Simulation summary

[r2SCAN+rVV10] wurtzite AlN containing 8.33 at.% iron relative to total cations, zero pressure, single Al₄₄Fe₄N₄₈ SQS realization, uniform (no nucleation or domain walls) switching through the layered hexagonal structure (remark: this method missed its lab check; an electronic state is unsure; real films switch at far lower fields): theoretical intrinsic coercivity from the steepest slope of the polarization-reversal path, forward = 30.5 MV/cm, intrinsic coercive field for backward switching, from the steepest slope of the energy path = 30.5 MV/cm
[DFT (PBEsol)] wz-Al₀.₇₅Sc₀.₂₅N:Zn,Zr with 2.08% Zn and 2.08% Zr as percentages of all cation sites, zero pressure, single Al₃₄Sc₁₂ZrZnN₄₈ SQS realization, uniform (no nucleation or domain walls) switching through the layered hexagonal structure (remark: the same calculation in r2SCAN+rVV10 missed its lab check; real films switch at far lower fields): theoretical intrinsic coercivity from the steepest slope of the polarization-reversal path, forward = 12.7 MV/cm, intrinsic coercive field for backward switching, from the steepest slope of the energy path = 11.9 MV/cm
[r2SCAN+rVV10] polar orthorhombic (Pca21) HfO2 with Gd on 6.25% of the cation sites and compensating vacancies on 1.56% of the O sites, (001) film at +2% biaxial strain, one quasi-random Hf30Gd2O63 cell, uniform polarization reversal with oxygen crossing the cation planes, through Pbcm (remark: this method missed its lab check; real films switch at far lower fields): theoretical intrinsic coercivity from the steepest slope of the polarization-reversal path, forward = 17.3 MV/cm, intrinsic coercive field for backward switching, from the steepest slope of the energy path = 16.9 MV/cm
[DFT-LDA] polar Pca2₁ phase of HfO₂ with 6.25 cat.% Y and compensating vacancies on 1.56% of O sites, (001)-oriented film at -2% epitaxial strain, biaxial, one Hf₃₀Y₂O₆₃ special quasirandom structure, uniform switching through the Pbcm phase, oxygen ions passing through the cation planes (remark: the same calculation in r2SCAN+rVV10 missed its lab check; real films switch at far lower fields): theoretical intrinsic coercivity from the steepest slope of the polarization-reversal path, forward = 22.2 MV/cm, intrinsic coercive field for backward switching, from the steepest slope of the energy path = 22.6 MV/cm